Relaxed structures from a DFT study of these cases:
- an N dangling bond (backed by two Si) with added F near the interface of nitrided SiO2 on Si0.75Ge0.25(110) strained to Si
- an N dangling bond (backed by two Si) near the interface of nitrided SiO2 on Si0.75Ge0.25(110) strained to Si

They can include metastable forms and reference structures, such as a clean host or a free molecule. Learned potentials proposed many of the starting structures, and made any amorphous part.

A periodic cell (FGe24H4N8O68Si131, charge -1), relaxed in r2SCAN:
236
Lattice="10.8886 0 0 0 11.5491 0 -0.7137 -0.4219 31.6983" pbc="T T T"
Si 1.201 7.673 0.579
Si 2.493 5.595 0.762
Si 2.737 9.474 0.795
Si 7.74 1.734 0.936
Si 7.864 5.479 0.901
Si 6.559 7.436 0.945
Si 1.118 11.232 0.937
Si 6.446 11.349 0.931
Si 2.179 1.806 0.964
Si 1.013 3.838 1.121
Si 7.784 9.415 1.058
Si 6.457 3.632 1.208
Ge 10.718 7.566 2.672
Si 9.281 1.733 2.759
Si 9.24 5.649 2.811
Si 3.737 5.68 2.8
Si 3.669 1.717 2.855
Ge 5.216 7.511 2.908
Si 3.841 9.46 2.857
Si 9.265 9.479 2.882
Si 5.108 11.402 2.861
Si 10.67 11.36 2.895
Ge 5.034 3.693 3.047
Si 10.534 3.721 2.966
Si 7.897 1.764 4.699
Si 1.086 3.728 4.813
Si 2.438 5.642 4.754
Si 7.923 5.647 4.777
Si 1.075 7.537 4.755
Ge 2.466 9.461 4.803
Ge 7.912 9.484 4.841
Si 6.51 11.429 4.764
Ge 2.409 1.756 4.853
Si 6.574 3.708 4.858
Si 6.556 7.531 4.862
Si 1.045 11.372 4.857
Ge 9.241 1.756 6.697
Si 3.852 5.634 6.67
Si 9.279 5.67 6.705
Si 10.635 7.577 6.71
Ge 3.867 1.79 6.803
Si 5.246 3.736 6.774
Ge 10.653 3.733 6.774
Si 5.201 7.559 6.765
Si 3.863 9.483 6.756
Si 9.273 9.479 6.801
Si 5.239 11.388 6.752
Si 10.625 11.373 6.774
Ge 2.499 5.648 8.646
Si 1.117 7.595 8.643
Si 7.922 1.781 8.691
Si 1.134 3.697 8.723
Si 6.577 3.699 8.69
Ge 7.932 5.655 8.67
Si 6.549 7.595 8.7
Si 2.52 9.472 8.684
Si 7.939 9.492 8.73
Ge 1.134 11.413 8.71
Si 6.586 11.407 8.692
Si 2.502 1.811 8.757
Si 9.304 1.787 10.612
Si -0.191 3.68 10.644
Ge 5.225 3.731 10.641
Si 3.876 5.688 10.593
Ge 9.364 5.66 10.645
Si -0.176 7.628 10.618
Si 5.23 7.59 10.634
Si 3.84 9.468 10.636
Si 9.318 9.509 10.646
Si -0.221 -0.124 10.671
Ge 5.218 -0.134 10.667
Si 3.83 1.803 10.69
Si 7.959 1.796 12.537
Ge 2.497 5.676 12.525
Si 1.183 -0.122 12.569
Si 6.595 -0.09 12.641
Si 1.156 3.694 12.567
Si 6.612 3.696 12.571
Ge 7.952 5.668 12.631
Si 1.133 7.636 12.577
Si 6.567 7.603 12.564
Si 2.54 9.518 12.587
Ge 7.977 9.517 12.63
Si 2.537 1.789 12.652
Ge -0.139 -0.138 14.547
Ge 9.314 1.81 14.498
Si 5.263 3.678 14.465
Si -0.212 3.756 14.458
Ge 3.959 5.665 14.473
Si -0.193 7.611 14.524
Si 5.286 7.657 14.506
Si 3.93 9.571 14.505
Si 5.32 -0.102 14.631
Si 3.892 1.777 14.612
Si 9.364 5.682 14.562
Si 9.344 9.51 14.604
Si 1.147 3.741 16.334
Si 6.582 3.712 16.367
Si 2.533 5.615 16.35
Ge 1.323 7.643 16.377
Si 6.713 7.693 16.375
Si 2.469 1.833 16.52
Ge 7.981 1.811 16.533
Ge 7.953 5.669 16.505
Si 2.641 9.612 16.452
Si 1.155 -0.116 16.556
Si 8.121 9.547 16.612
Si 6.631 -0.172 16.65
Si 3.976 5.679 18.139
Si 5.295 7.592 18.177
Si 5.254 3.749 18.255
Si -0.097 3.819 18.287
Si 9.501 5.749 18.309
Si 0.062 7.56 18.348
Si 9.408 1.911 18.445
Si 5.14 -0.075 18.538
Si -0.173 -0.028 18.546
Si 3.8 1.811 18.457
Si 3.874 9.416 18.455
Si 9.547 9.426 18.567
O 6.416 4.069 19.415
O 1.044 4.038 19.478
O 3.272 5.907 19.607
O 6.138 7.434 19.58
O 2.8 8.998 19.643
H 8.541 1.971 19.652
O 0.825 0.267 19.822
O 9.158 5.972 19.93
O 8.695 9.042 19.925
O 5.726 0.431 20.046
N 0.736 7.179 19.952
N 3.259 1.447 20.14
Si 1.931 8.148 20.748
Si 1.748 1.088 20.869
Si 10.396 6.404 20.936
Si 4.748 1.332 21.036
Si 6.145 4.103 21.023
Si 1.171 3.977 21.105
Si 3.557 5.74 21.198
Si 6.054 7.171 21.172
O 5.135 2.884 21.271
O 0.982 2.408 21.453
N 5.31 5.596 21.456
Si 8.656 8.512 21.467
O 2.654 4.453 21.603
O 7.547 3.69 21.741
O 7.534 7.376 21.719
O 1.211 9.296 21.652
N -0.059 4.979 21.794
N 2.929 7.216 21.857
O 9.946 7.63 21.902
O 5.249 8.361 21.917
O 2.031 0.186 22.164
O 8.442 1.024 22.304
O 8.464 9.85 22.31
O 4.847 0.727 22.521
Si 8.048 2.543 22.808
Si 1.862 10.263 22.783
Si 3.96 8.193 22.884
O 3.315 9.644 23.123
Si 8.316 11.178 23.194
O 9.396 3.177 23.439
Si 10.182 4.61 23.363
Si 5.818 0.908 23.818
O 6.747 2.264 23.762
O 9.114 5.718 23.86
O 6.831 11.195 23.85
O 1 10.338 24.107
O 0.632 4.571 24.276
O 4.391 7.591 24.311
O 9.417 11.119 24.335
O 6.843 6.818 24.773
O 4.898 0.961 25.112
Si 8.228 6.071 25.193
Si -0.165 10.625 25.168
Si 5.404 7.085 25.471
Si 0.999 5.226 25.707
O 0.825 6.85 25.694
H 7.888 4.829 25.898
O -0.527 9.247 25.924
O 4.815 5.708 26.028
O 0.147 0.359 26.088
O 9.086 7.067 26.108
O 2.46 4.684 26.152
Si -0.359 7.73 26.432
Si 4.326 0.356 26.485
F 2.824 0.813 26.513
O 4.634 10.348 26.611
O -0.181 4.699 26.686
O 5.552 8.008 26.783
Si 3.873 4.828 26.961
O 4.798 3.509 27.206
O 1.914 9.758 27.159
Si -0.357 0.755 27.566
Si 5.486 9.393 27.597
O 9.016 0.16 27.674
O 7 9.959 27.731
O 5.052 1.003 27.769
O -0.399 2.351 27.772
O -0.191 7.546 28.029
Si -0.176 3.904 28.077
Si 4.988 2.462 28.431
O 3.53 5.442 28.429
Si 1.662 10.402 28.534
Si 8.142 10.706 28.579
O 0.617 0.123 28.673
O 1.244 4.198 28.777
O 9.554 4.518 29.041
O 4.861 9.228 29.109
O 3.676 2.738 29.316
O 9.119 9.606 29.262
O 6.293 2.489 29.397
Si 2.277 5.246 29.449
Si 0.514 7.808 29.439
O 2.954 10.974 29.444
O 1.071 9.298 29.616
O 7.428 0.057 29.727
O 1.668 6.712 29.684
O 8.715 2.355 30.154
Si 3.992 10.031 30.24
Si 7.318 1.564 30.289
Si 9.107 3.893 30.461
H 2.474 0.944 30.555
Si 9.432 9.171 30.792
Si 3.326 3.028 30.862
N -0.498 7.714 30.86
N 2.626 4.612 31.007
O 7.957 4.79 31.169
O 4.938 10.972 31.176
N 2.389 1.68 31.256
O 3.215 9.076 31.328
O -0.527 3.776 31.447
O 7.978 8.878 31.406
H 4.943 7.05 31.46
O 4.718 3.113 31.65
O 10.086 10.456 31.559

A periodic cell (FGe24H4N8O68Si131, charge -1), relaxed in r2SCAN:
236
Lattice="10.8886 0 0 0 11.5491 0 -0.7137 -0.4219 31.6983" pbc="T T T"
Si 1.3 7.773 0.524
Si 2.5 5.653 0.704
Si 2.801 9.534 0.85
Si 7.75 1.776 0.883
Si 7.952 5.523 0.93
Si 6.66 7.489 0.911
Si 1.219 11.338 0.947
Si 6.506 11.363 0.93
Si 7.903 9.467 1.037
Si 2.311 1.886 1.06
Si 1.052 3.866 1.106
Si 6.513 3.705 1.174
Ge 10.776 7.616 2.627
Si 9.298 1.777 2.723
Si 3.763 5.726 2.756
Si 9.307 5.701 2.833
Si 3.75 1.75 2.932
Ge 5.282 7.541 2.869
Si 3.921 9.499 2.884
Si 9.32 9.518 2.894
Si 5.186 11.433 2.877
Si 10.707 11.415 2.869
Ge 5.079 3.743 3.012
Si 10.574 3.754 2.953
Si 7.933 1.804 4.683
Si 2.477 5.677 4.729
Si 1.113 7.572 4.731
Si 6.607 3.749 4.838
Si 1.124 3.758 4.803
Si 7.966 5.682 4.782
Ge 2.501 9.495 4.801
Ge 7.952 9.509 4.845
Si 1.076 11.407 4.842
Si 6.562 11.46 4.782
Ge 2.446 1.786 4.889
Si 6.589 7.557 4.852
Ge 9.268 1.786 6.687
Si 3.874 5.658 6.66
Si 9.308 5.695 6.712
Si 10.667 7.6 6.695
Ge 3.896 1.814 6.831
Si 5.272 3.763 6.761
Ge 10.684 3.759 6.766
Si 5.223 7.583 6.754
Si 3.886 9.509 6.76
Si 9.301 9.498 6.808
Si 5.266 11.411 6.758
Si 10.648 11.396 6.761
Ge 2.515 5.663 8.639
Si 1.132 7.609 8.639
Si 7.937 1.798 8.682
Si 1.148 3.713 8.725
Si 6.59 3.717 8.687
Ge 7.947 5.673 8.671
Si 6.56 7.61 8.699
Si 2.532 9.488 8.684
Si 7.953 9.504 8.731
Ge 1.143 11.429 8.706
Si 6.603 11.421 8.698
Si 2.514 1.826 8.77
Si 9.303 1.795 10.612
Si -0.19 3.688 10.643
Ge 5.228 3.737 10.64
Si 3.879 5.694 10.595
Si -0.173 7.633 10.615
Si 5.231 7.596 10.633
Si 3.841 9.475 10.639
Si -0.223 -0.118 10.666
Ge 5.221 -0.128 10.669
Si 3.832 1.809 10.702
Ge 9.364 5.668 10.652
Si 9.319 9.513 10.653
Si 7.947 1.795 12.537
Ge 2.489 5.674 12.526
Si 1.17 -0.124 12.57
Si 6.585 -0.094 12.648
Si 1.146 3.693 12.571
Si 6.599 3.694 12.582
Ge 7.939 5.667 12.632
Si 1.124 7.633 12.581
Si 6.552 7.602 12.574
Si 2.529 9.516 12.587
Ge 7.967 9.512 12.635
Si 2.526 1.786 12.655
Ge -0.166 -0.15 14.543
Ge 9.291 1.802 14.503
Si -0.235 3.748 14.459
Si 5.239 3.668 14.478
Ge 3.935 5.655 14.485
Si -0.212 7.598 14.529
Si 5.263 7.646 14.518
Si 3.904 9.559 14.512
Si 5.295 -0.115 14.634
Si 3.868 1.766 14.617
Si 9.341 5.673 14.565
Si 9.321 9.494 14.615
Si 1.112 3.728 16.342
Si 6.546 3.695 16.391
Si 2.505 5.597 16.364
Ge 1.285 7.621 16.397
Si 6.672 7.671 16.401
Si 2.43 1.818 16.513
Ge 7.942 1.791 16.532
Ge 7.916 5.649 16.5
Si 2.598 9.595 16.452
Si 1.116 -0.133 16.554
Si 8.085 9.522 16.622
Si 6.597 -0.195 16.653
Si 3.936 5.646 18.166
Si 5.239 7.568 18.201
Si 5.224 3.722 18.293
Si -0.146 3.788 18.291
Si 9.445 5.713 18.31
Si 3.755 1.789 18.445
Si 9.359 1.88 18.447
Si 0.003 7.519 18.362
Si -0.231 -0.063 18.535
Si 5.092 -0.097 18.532
Si 3.819 9.389 18.456
Si 9.492 9.392 18.59
O 0.977 4.005 19.494
O 6.36 4.02 19.485
O 3.213 5.857 19.627
O 6.024 7.431 19.637
O 2.743 8.933 19.632
H 8.497 1.943 19.659
O 0.759 0.228 19.813
O 9.078 5.941 19.924
O 5.673 0.431 20.03
N 0.665 7.116 19.965
O 8.635 9.026 19.951
N 3.192 1.41 20.107
Si 1.864 8.097 20.741
Si 1.689 1.055 20.845
Si 10.308 6.353 20.949
Si 4.667 1.291 21.034
Si 1.077 3.933 21.124
Si 6.043 4.046 21.09
Si 3.472 5.698 21.224
Si 5.956 7.139 21.226
O 4.993 2.855 21.295
O 0.911 2.357 21.452
N 5.221 5.557 21.5
Si 8.572 8.475 21.488
O 2.547 4.429 21.634
O 1.127 9.264 21.602
O 7.454 7.333 21.73
N -0.186 4.903 21.8
O 7.395 3.579 21.863
N 2.844 7.179 21.873
O 9.866 7.587 21.91
O 5.162 8.318 22.005
O 2.003 0.141 22.121
O 8.351 9.791 22.358
O 4.754 0.634 22.483
O 8.334 0.928 22.498
Si 1.749 10.237 22.739
Si 3.845 8.149 22.939
Si 7.871 2.441 22.962
O 3.149 9.576 23.194
Si 8.114 11.056 23.319
Si 10.048 4.539 23.376
O 9.235 3.125 23.541
O 8.995 5.678 23.836
Si 5.569 0.771 23.899
O 6.55 2.127 23.882
O 6.614 11.068 23.909
O 0.756 10.385 23.966
O 0.518 4.525 24.267
O 4.252 7.549 24.374
O 9.137 10.867 24.541
O 6.758 6.876 24.734
O 4.495 0.769 25.052
Si 8.163 6.173 25.149
Si -0.284 10.617 25.155
Si 5.331 7.063 25.491
O 0.817 6.837 25.637
Si 0.971 5.201 25.662
O 9.064 7.297 25.873
O 0.068 0.4 25.993
H 7.886 5.032 26.028
O 4.836 5.625 25.987
O 2.439 4.671 26.076
O -0.209 9.304 26.106
Si -0.36 7.718 26.381
O 4.853 10.379 26.447
Si 3.873 0.228 26.522
F 2.789 1.501 26.492
O -0.205 4.752 26.686
O 5.479 7.948 26.83
Si 3.866 4.733 26.887
O 2.578 10.77 27.038
O 4.761 3.403 27.141
Si -0.429 0.803 27.476
Si 5.495 9.42 27.525
O 8.96 0.183 27.609
O -0.467 2.386 27.715
O 4.744 0.836 27.813
O 7.056 9.809 27.8
O -0.297 7.412 27.971
Si -0.182 3.926 28.058
O 3.541 5.383 28.348
Si 4.853 2.326 28.352
Si 1.83 10.694 28.435
Si 8.157 10.693 28.547
O 0.562 0.142 28.571
O 1.256 4.151 28.737
O 1.373 9.185 28.803
O 4.748 9.344 29.018
O 9.596 4.548 29.067
Si 0.614 7.837 29.229
O 9.256 9.697 29.216
O 6.201 2.338 29.276
O 3.64 2.775 29.319
Si 2.296 5.215 29.372
O 1.688 6.689 29.55
O 7.457 0.012 29.726
O 2.851 11.081 29.665
O 8.623 2.393 30.044
Si 7.267 1.542 30.21
Si 3.974 10.061 30.25
Si 9.129 3.866 30.451
H 2.685 1.001 30.729
N -0.225 7.974 30.746
Si 9.6 9.334 30.746
Si 3.425 3.123 30.869
N 2.629 4.66 30.966
O 8.066 4.822 31.215
O 4.958 10.934 31.201
O 3.172 9.062 31.281
N 2.622 1.746 31.423
O -0.503 3.587 31.407
H 5.05 7.096 31.42
O -0.604 10.641 31.444
O 4.861 3.376 31.546
O 8.208 8.97 31.457

A periodic cell (FGe24H4N8O68Si131, charge -1), relaxed in r2SCAN:
236
Lattice="10.8886 0 0 0 11.5491 0 -0.7137 -0.4219 31.6983" pbc="T T T"
Si 1.322 7.748 0.564
Si 2.404 5.596 0.706
Si 7.754 1.746 0.83
Si 6.688 7.48 0.914
Si 2.827 9.498 0.892
Si 0.973 3.748 1.025
Si 8.007 5.537 0.95
Si 7.948 9.455 1.031
Si 1.284 11.328 1.011
Si 6.529 11.333 0.955
Si 2.381 1.866 1.057
Si 6.574 3.706 1.153
Si 9.302 1.748 2.7
Si 3.718 5.678 2.747
Ge 10.796 7.599 2.651
Ge 5.27 7.495 2.848
Si 3.783 1.739 2.943
Si 10.586 3.716 2.942
Si 9.338 5.681 2.858
Si 3.949 9.475 2.91
Si 9.35 9.506 2.896
Si 5.206 11.412 2.893
Si 10.735 11.408 2.898
Ge 5.104 3.735 2.979
Si 7.938 1.784 4.668
Si 2.481 5.653 4.745
Si 1.129 7.556 4.748
Si 1.13 3.734 4.8
Si 6.616 3.735 4.826
Si 7.98 5.662 4.792
Si 6.586 7.525 4.837
Ge 2.514 9.48 4.815
Ge 7.954 9.483 4.833
Si 6.574 11.441 4.795
Ge 2.466 1.774 4.895
Si 1.094 11.397 4.866
Ge 9.269 1.773 6.679
Si 3.88 5.641 6.667
Si 9.314 5.681 6.723
Si 5.23 7.565 6.75
Si 10.672 7.586 6.704
Ge 3.907 1.801 6.838
Si 5.281 3.748 6.755
Ge 10.687 3.743 6.762
Si 3.896 9.493 6.77
Si 9.3 9.48 6.803
Si 5.274 11.396 6.767
Si 10.647 11.382 6.767
Ge 2.515 5.652 8.641
Si 1.133 7.599 8.648
Si 7.937 1.787 8.676
Si 1.148 3.701 8.723
Si 6.593 3.707 8.684
Ge 7.951 5.661 8.678
Si 6.563 7.597 8.697
Si 2.533 9.477 8.687
Si 7.955 9.492 8.73
Ge 1.142 11.417 8.709
Si 6.605 11.41 8.706
Si 2.514 1.814 8.77
Si 9.3 1.788 10.607
Si -0.193 3.679 10.64
Ge 5.225 3.73 10.635
Si 3.875 5.686 10.595
Si -0.176 7.626 10.622
Si 5.228 7.587 10.628
Si 3.84 9.466 10.641
Si -0.227 -0.126 10.663
Ge 5.22 -0.136 10.676
Si 3.83 1.801 10.701
Ge 9.363 5.66 10.66
Si 9.315 9.505 10.655
Si 7.94 1.79 12.53
Ge 2.48 5.67 12.522
Si 1.165 -0.13 12.561
Si 1.14 3.688 12.569
Si 6.593 3.69 12.58
Ge 7.933 5.662 12.636
Si 1.116 7.63 12.589
Si 6.547 7.596 12.569
Si 2.523 9.511 12.585
Ge 7.961 9.506 12.638
Si 6.58 -0.099 12.656
Si 2.52 1.781 12.651
Ge -0.178 -0.157 14.524
Ge 9.283 1.797 14.494
Si -0.245 3.745 14.456
Si 5.227 3.671 14.472
Ge 3.922 5.656 14.477
Si -0.218 7.597 14.541
Si 5.251 7.645 14.508
Si 3.894 9.558 14.509
Si 5.285 -0.117 14.642
Si 3.86 1.766 14.613
Si 9.335 5.672 14.57
Si 9.309 9.489 14.624
Si 1.1 3.728 16.339
Si 6.541 3.702 16.379
Si 2.494 5.596 16.357
Ge 1.273 7.622 16.416
Si 6.655 7.671 16.391
Si 2.59 9.593 16.447
Si 1.101 -0.138 16.527
Si 2.414 1.815 16.5
Ge 7.919 1.792 16.512
Ge 7.91 5.658 16.506
Si 8.065 9.52 16.632
Si 6.576 -0.195 16.672
Si 3.936 5.632 18.151
Si 5.224 7.565 18.193
Si 5.225 3.71 18.281
Si -0.172 3.8 18.281
Si 9.441 5.736 18.322
Si 3.733 1.795 18.433
Si 9.331 1.89 18.419
Si 0.004 7.54 18.398
Si -0.274 -0.058 18.483
Si 3.799 9.383 18.462
Si 5.057 -0.1 18.557
Si 9.47 9.397 18.607
O 0.938 4.035 19.487
O 6.357 3.985 19.483
H 8.469 1.936 19.633
O 3.19 5.803 19.597
O 6.032 7.415 19.614
O 2.719 8.909 19.602
O 0.729 0.263 19.724
O 9.082 5.942 19.939
N 0.649 7.163 20.001
O 8.638 9.059 19.991
O 5.598 0.414 20.078
N 3.136 1.455 20.079
Si 1.629 1.049 20.808
Si 1.84 8.174 20.802
Si 4.577 1.307 21.038
Si 10.307 6.372 20.971
Si 1.046 3.928 21.115
Si 6.02 4.032 21.085
Si 3.446 5.681 21.196
Si 5.947 7.129 21.206
O 4.955 2.857 21.294
O 0.84 2.356 21.412
N 5.207 5.545 21.475
Si 8.563 8.479 21.521
O 2.523 4.409 21.622
O 7.442 7.327 21.72
O 1.236 9.335 21.69
N -0.2 4.908 21.82
N 2.831 7.149 21.843
O 7.353 3.544 21.889
O 9.851 7.589 21.945
O 1.961 0.13 22.03
O 5.146 8.304 21.977
O 8.306 9.768 22.423
O 4.621 0.694 22.518
O 8.296 0.902 22.59
Si 3.814 8.117 22.896
Si 7.832 2.427 23.003
Si 1.756 10.385 23.005
O 3.143 9.501 23.246
Si 10.034 4.538 23.388
Si 8.035 11.019 23.383
O 9.19 3.138 23.576
O 0.253 10.182 23.69
Si 5.502 0.758 23.874
O 6.487 2.103 23.916
O 8.996 5.69 23.856
O 6.487 11.024 23.865
F 2.192 -0.242 24.347
O 0.5 4.529 24.301
O 4.247 7.451 24.31
O 6.786 6.953 24.738
O 8.905 10.84 24.725
O 4.492 0.668 25.121
Si -0.416 10.577 25.075
Si 8.168 6.208 25.152
Si 5.344 7.154 25.442
Si 0.979 5.223 25.676
O 0.808 6.851 25.678
O 0.043 0.391 25.859
O 9.066 7.321 25.893
H 7.86 5.077 26.037
O 2.487 4.752 26.065
O 4.921 5.772 26.124
O -0.203 9.338 26.137
Si -0.365 7.751 26.402
Si 4.012 0.004 26.509
O -0.143 4.715 26.736
O 5.41 8.219 26.664
Si 3.889 4.862 26.911
O 2.75 10.562 26.874
O 4.768 3.51 27.136
O 5.322 10.789 27.06
Si -0.344 0.741 27.38
O 3.733 1.226 27.515
O 9.059 0.111 27.606
O -0.387 2.312 27.74
Si 5.719 9.386 27.721
O -0.329 7.433 27.997
O 7.312 9.527 27.971
Si -0.11 3.86 28.087
Si 4.594 2.351 28.247
Si 1.972 10.558 28.307
O 0.756 0.061 28.365
O 3.538 5.473 28.378
Si 8.334 10.612 28.585
O 1.499 9.074 28.729
O 1.335 4.068 28.751
O 5.886 1.778 29.044
O 9.706 4.491 29.127
O 4.912 9.164 29.148
Si 0.621 7.811 29.238
O 3.622 2.972 29.347
O 9.5 9.734 29.27
Si 2.317 5.177 29.405
O 3.01 10.961 29.52
O 1.608 6.6 29.585
O 7.581 -0.058 29.719
O 8.179 2.603 29.808
Si 7.1 1.441 30.096
Si 4.039 9.956 30.279
Si 9.044 3.81 30.426
H 2.826 1.005 30.739
N -0.156 7.992 30.788
Si 9.682 9.344 30.815
Si 3.482 3.167 30.922
N 2.647 4.668 31.024
O 4.976 10.88 31.222
O 8.175 4.9 31.254
O 3.17 9.016 31.293
N 2.738 1.736 31.442
O 10.176 3.175 31.393
H 5.111 7.075 31.399
O 8.241 8.986 31.43
O 4.977 3.397 31.475
O -0.567 10.654 31.533

A periodic cell (FGe24H4N8O68Si131, charge -1), relaxed in HSE06:
236
Lattice="10.8886 0 0 0 11.5491 0 -0.7137 -0.4219 31.6983" pbc="T T T"
Si 1.273 7.725 0.563
Si 2.374 5.574 0.687
Si 7.71 1.756 0.844
Si 6.643 7.49 0.949
Si 2.792 9.479 0.878
Si 2.319 1.855 1.042
Si 0.92 3.745 1.007
Si 7.958 5.554 0.96
Si 1.234 11.299 0.964
Si 6.505 11.332 0.979
Si 6.524 3.713 1.132
Si 7.908 9.45 1.088
Si 9.271 1.745 2.697
Si 3.671 5.67 2.744
Ge 10.771 7.584 2.665
Si 3.729 1.735 2.933
Si 10.555 3.714 2.942
Si 9.3 5.673 2.866
Ge 5.218 7.49 2.868
Si 3.9 9.471 2.912
Si 9.335 9.497 2.923
Si 5.155 11.41 2.896
Si 10.708 11.402 2.877
Ge 5.06 3.732 2.969
Si 7.911 1.779 4.663
Si 1.103 3.732 4.8
Si 6.587 3.728 4.813
Si 2.455 5.647 4.751
Si 7.95 5.656 4.798
Si 1.105 7.547 4.76
Si 6.557 7.52 4.845
Ge 2.483 9.478 4.825
Ge 7.926 9.48 4.846
Si 6.542 11.439 4.791
Ge 2.439 1.772 4.901
Si 1.063 11.395 4.854
Ge 9.246 1.768 6.676
Si 3.868 5.636 6.665
Si 9.294 5.679 6.723
Si 10.651 7.584 6.71
Ge 3.893 1.798 6.841
Si 5.269 3.745 6.751
Ge 10.666 3.739 6.766
Si 5.213 7.563 6.76
Si 3.882 9.492 6.773
Si 9.281 9.478 6.81
Si 5.261 11.393 6.772
Si 10.628 11.379 6.763
Ge 2.508 5.65 8.641
Si 1.126 7.599 8.645
Si 7.931 1.785 8.68
Si 1.141 3.698 8.724
Si 6.587 3.703 8.68
Ge 7.942 5.661 8.682
Si 6.554 7.6 8.702
Si 2.528 9.475 8.691
Si 7.948 9.492 8.739
Ge 1.136 11.416 8.705
Si 6.599 11.409 8.709
Si 2.507 1.814 8.778
Si 9.304 1.787 10.606
Si -0.188 3.676 10.646
Ge 5.226 3.73 10.635
Si 3.878 5.689 10.594
Si -0.17 7.63 10.62
Si 5.231 7.589 10.636
Si 3.841 9.466 10.643
Si -0.222 -0.125 10.669
Ge 5.22 -0.135 10.682
Si 3.829 1.802 10.709
Ge 9.369 5.66 10.658
Si 9.32 9.507 10.655
Si 7.955 1.792 12.531
Ge 2.493 5.673 12.528
Si 1.18 -0.127 12.568
Si 1.154 3.687 12.572
Si 6.607 3.689 12.574
Ge 7.948 5.663 12.639
Si 1.128 7.636 12.583
Si 6.561 7.599 12.572
Si 2.537 9.514 12.59
Ge 7.973 9.513 12.639
Si 6.591 -0.093 12.66
Si 2.534 1.782 12.666
Ge -0.147 -0.146 14.544
Ge 9.303 1.803 14.496
Si -0.214 3.746 14.464
Si 5.252 3.667 14.47
Ge 3.952 5.658 14.479
Si -0.203 7.604 14.529
Si 5.278 7.652 14.516
Si 3.921 9.565 14.506
Si 3.883 1.767 14.627
Si 9.361 5.671 14.568
Si 9.332 9.502 14.617
Si 5.311 -0.111 14.652
Si 1.142 3.727 16.344
Si 6.561 3.695 16.379
Si 2.523 5.604 16.357
Ge 1.309 7.633 16.383
Si 6.702 7.679 16.388
Si 2.622 9.608 16.444
Si 2.469 1.823 16.538
Ge 7.956 1.792 16.525
Ge 7.934 5.65 16.499
Si 1.146 -0.119 16.552
Si 8.102 9.538 16.624
Si 6.602 -0.188 16.687
Si 3.966 5.656 18.148
Si 5.269 7.578 18.182
Si 5.244 3.728 18.281
Si -0.121 3.8 18.287
Si 9.479 5.729 18.302
Si 0.029 7.539 18.348
Si 9.385 1.893 18.428
Si 3.852 9.398 18.439
Si -0.196 -0.038 18.529
Si 3.783 1.798 18.496
Si 5.107 -0.092 18.598
Si 9.526 9.417 18.577
O 6.398 4.054 19.441
O 0.993 4.007 19.494
H 8.526 1.944 19.64
O 3.252 5.863 19.609
O 6.051 7.459 19.618
O 2.783 8.923 19.603
O 0.787 0.28 19.803
O 9.124 5.952 19.915
N 0.703 7.132 19.939
O 8.672 9.068 19.939
O 5.65 0.386 20.125
N 3.214 1.44 20.159
Si 1.908 8.101 20.718
Si 1.701 1.076 20.872
Si 10.353 6.383 20.928
Si 6.11 4.074 21.049
Si 4.679 1.318 21.105
Si 1.121 3.956 21.12
Si 3.524 5.705 21.202
Si 5.994 7.169 21.205
O 5.072 2.879 21.256
O 0.939 2.389 21.471
N 5.276 5.577 21.47
Si 8.619 8.518 21.474
O 2.6 4.438 21.613
O 1.178 9.271 21.567
O 7.485 7.394 21.712
O 7.484 3.617 21.786
N -0.117 4.957 21.799
N 2.885 7.179 21.85
O 9.902 7.614 21.882
O 5.186 8.332 21.989
O 1.977 0.144 22.14
O 8.441 9.835 22.35
O 8.436 0.977 22.442
O 4.736 0.786 22.61
Si 1.752 10.229 22.744
Si 7.98 2.494 22.89
Si 3.871 8.155 22.915
O 3.157 9.565 23.175
Si 8.189 11.12 23.279
Si 10.11 4.597 23.364
O 9.328 3.174 23.485
O 6.689 2.225 23.837
O 9.042 5.714 23.84
O 6.677 11.152 23.816
O 0.681 10.28 23.912
Si 5.693 0.9 23.951
O 0.556 4.575 24.284
O 4.293 7.574 24.357
O 9.161 10.952 24.545
O 6.782 6.866 24.743
F 2.768 0.07 25.014
Si -0.27 10.616 25.146
Si 8.185 6.16 25.152
O 4.903 0.95 25.302
Si 5.356 7.084 25.479
Si 0.965 5.212 25.704
O 0.803 6.838 25.703
O 9.056 7.268 25.93
O 0.131 0.387 25.998
H 7.904 4.989 25.99
O 4.829 5.673 26.006
O 2.437 4.692 26.112
O -0.251 9.307 26.111
Si 3.789 -0.002 26.262
Si -0.376 7.729 26.422
O 4.974 10.452 26.586
O -0.196 4.691 26.711
O 5.507 7.979 26.813
Si 3.861 4.799 26.914
O 4.725 3.454 27.149
O 2.591 10.525 27.069
Si -0.366 0.757 27.489
O 3.719 1.101 27.483
O 9.041 0.099 27.609
Si 5.547 9.388 27.604
O -0.451 2.336 27.788
O 7.096 9.778 27.896
O -0.302 7.428 28.01
Si -0.166 3.887 28.097
Si 4.532 2.246 28.209
O 3.528 5.449 28.371
Si 1.885 10.617 28.471
O 0.657 0.123 28.564
Si 8.24 10.653 28.587
O 1.276 4.134 28.75
O 5.828 1.711 29.043
O 1.36 9.162 28.956
O 9.648 4.525 29.128
O 4.782 9.268 29.07
O 3.559 2.887 29.317
Si 0.584 7.808 29.296
O 9.305 9.636 29.257
Si 2.302 5.199 29.402
O 1.637 6.642 29.613
O 2.914 11.026 29.695
O 7.638 0.016 29.778
O 8.046 2.703 29.834
Si 7.041 1.476 30.111
Si 3.996 9.984 30.299
Si 8.973 3.866 30.432
H 2.784 0.984 30.769
N -0.266 7.915 30.809
Si 9.59 9.29 30.8
Si 3.445 3.136 30.887
N 2.624 4.649 31.009
O 5.003 10.843 31.229
O 8.144 4.972 31.274
O 3.187 9.005 31.333
O 10.096 3.204 31.395
O 4.942 3.37 31.444
H 5.085 7.098 31.423
N 2.703 1.729 31.461
O 8.176 8.964 31.481
O -0.607 10.592 31.489
